YCu₄As₂(100) (P4₂/mnm) (3.7 Å film) was studied in rMS-RPBEl, where its mean density of states in a window of roughly ±0.2 eV centred on EF equals 0.443 states/eV per atom.